gaseous Fe(nacnac)2, nacnac: N,N'-dimethyl-2,4-pentanediiminato by r²SCAN-D4//PBE0-D3(BJ) (remark: a ground state's spin is unsure) => triplet energy relative to the quintet 17.4 kJ mol⁻¹, energy of the broken-symmetry singlet relative to the quintet 33.4 kJ/mol
gaseous Fe(dmp)2, dmp: 3-dimethylaminopropyl by PBE0-D3(BJ) (remark: a ground state's spin is unsure) => triplet energy relative to the quintet 34.1 kJ mol⁻¹
gaseous RuF4 by PBE0-D3(BJ) => triplet energy relative to the quintet 62.2 kJ mol⁻¹, energy of the singlet relative to the quintet 74.9 kJ/mol
gaseous Fe(hfac)2, hfac: hexafluoroacetylacetonato by ωB97M-V//PBE0-D3(BJ) => triplet energy relative to the quintet 58.3 kJ mol⁻¹
gaseous Fe(iPr-amd)2, iPr-amd: N,N'-diisopropylacetamidinato by ωB97M(2)//PBE0-D3(BJ) => triplet energy relative to the quintet 22.2 kJ mol⁻¹
gaseous Fe(mmp)2, mmp: 1-methoxy-2-methyl-2-propoxo by ωB97M-V//PBE0-D3(BJ) => triplet energy relative to the quintet 36.5 kJ mol⁻¹
gaseous WCl2 by ωB97M-V//PBE0-D3(BJ) (remark: a ground state's spin is unsure) => triplet energy relative to the quintet 7.3 kJ mol⁻¹, energy of the broken-symmetry singlet relative to the quintet 41.3 kJ/mol
gaseous ReCl3 by r²SCAN-D4//PBE0-D3(BJ) (remark: a ground state's spin is unsure) => triplet energy relative to the quintet 17.5 kJ mol⁻¹, energy of the broken-symmetry singlet relative to the quintet 37.7 kJ/mol